4H-silicon carbide, Zn incorporated on the Si sublattice, 4H polytype, hexagonal (h) Si site, charge -2 | HSE06 (remark: from a small supercell, whose images affect the defect strongly) | d(Zn–C) for the 3 closest C atoms: 2.02 Å | Zn–C stretching force constant for the 3 nearest C neighbors: 7.1 eV/Å² | distance between Zn and its 4th closest C neighbour: 2.04 Å | Zn–C stretching force constant for the 4th nearest C atom: 6.3 eV/Å²